ZrSe2IBr [P-1] by r2SCAN+rVV10 shifted to the HSE06 gap → refractive index extrapolated to infinite wavelength 2.52, electronic dielectric constant 6.33, refractive index at a wavelength of 589 nm 2.87, long-wavelength Δn 0.177, Δn(589 nm) 0.241, direct optical absorption onset E_onset at 1 μm⁻¹ 2.07 eV
WP2O7 [P21, no. 4] by r2SCAN+U shifted to the HSE06 gap → refractive index extrapolated to infinite wavelength 1.75, electronic dielectric constant 3.08, refractive index at a wavelength of 589 nm 1.95, long-wavelength Δn 0.082, Δn(589 nm) 0.291, direct optical absorption onset E_onset at 1 μm⁻¹ 2.00 eV
BeIBr [Ima2, no. 46] by r2SCAN+rVV10 shifted to the HSE06 gap → refractive index extrapolated to infinite wavelength 1.87, electronic dielectric constant 3.52, refractive index at a wavelength of 589 nm 1.91, long-wavelength Δn 0.048, Δn(589 nm) 0.051, Abbe value 33
AgSbH2F8 [P-1] by r2SCAN+rVV10 shifted to the HSE06 gap → refractive index extrapolated to infinite wavelength 1.46, electronic dielectric constant 2.14, refractive index at a wavelength of 589 nm 1.47, long-wavelength Δn 0.037, Δn(589 nm) 0.038, Abbe value 78
Ba5SiO4Cl6 [C2/c, no. 15] by r2SCAN shifted to the HSE06 gap → refractive index extrapolated to infinite wavelength 1.73, electronic dielectric constant 3.00, refractive index at a wavelength of 589 nm 1.75, long-wavelength Δn 0.015, Δn(589 nm) 0.015, Abbe value 49
PrHBr2 [R3m] by r2SCAN+rVV10 shifted to the HSE06 gap → refractive index extrapolated to infinite wavelength 2.07, electronic dielectric constant 4.29, refractive index at a wavelength of 589 nm 2.14, long-wavelength Δn 0.097, Δn(589 nm) 0.115, Abbe value 23
In2Te2S [Imm2] by r2SCAN+rVV10 shifted to the HSE06 gap → refractive index extrapolated to infinite wavelength 2.80, electronic dielectric constant 7.85, refractive index at a wavelength of 589 nm 3.30, long-wavelength Δn 0.146, Δn(589 nm) 0.144, direct optical absorption onset E_onset at 1 μm⁻¹ 1.88 eV
RhH2Cl6 [C2/c, no. 15] by r2SCAN+rVV10 shifted to the HSE06 gap → refractive index extrapolated to infinite wavelength 2.23, electronic dielectric constant 4.99, refractive index at a wavelength of 589 nm 2.34, long-wavelength Δn 0.254, Δn(589 nm) 1.420, direct optical absorption onset E_onset at 1 μm⁻¹ 1.28 eV
Pb3I4Br2 [R-3m, no. 166] by r2SCAN+rVV10 shifted to the HSE06 gap → refractive index extrapolated to infinite wavelength 2.38, electronic dielectric constant 5.66, refractive index at a wavelength of 589 nm 2.54, long-wavelength Δn 0.060, Δn(589 nm) 0.077, Abbe value 11
ordered Mg0.75Cd0.25Cl2 [R-3m, no. 166] by r2SCAN+rVV10 shifted to the HSE06 gap → refractive index extrapolated to infinite wavelength 1.74, electronic dielectric constant 3.02, refractive index at a wavelength of 589 nm 1.76, long-wavelength Δn 0.032, Δn(589 nm) 0.034, Abbe value 49
Ba(BF4)F [Amm2] by r2SCAN shifted to the HSE06 gap → refractive index extrapolated to infinite wavelength 1.45, electronic dielectric constant 2.11, refractive index at a wavelength of 589 nm 1.46, long-wavelength Δn 0.018, Δn(589 nm) 0.019, Abbe value 110
YGaO3 [R-3c] by r2SCAN shifted to the HSE06 gap → refractive index extrapolated to infinite wavelength 1.99, electronic dielectric constant 3.95, refractive index at a wavelength of 589 nm 2.02, long-wavelength Δn 0.073, Δn(589 nm) 0.075, Abbe value 48